Crystal & System & Theory & Remark & Work function shift ΔΦ on coating (vacuum-level step, excluding band bending) [eV] \\
\hline
Si(111), with one OH on each top Si atom & ordered monolayer of the silanetriol C18H40O3Si (O-H* + R-Si(OH)3 → O-Si(OH)2R* + H2O, R = octadecyl), 3.91 molecules per square nanometre, with 2 in the computational cell & r2SCAN+rVV10 on rev-vdW-DF2 geometries & this kind of calculation missed its lab check; such changes were mostly too negative; the silanes aren't cross-linked & 0.21 \\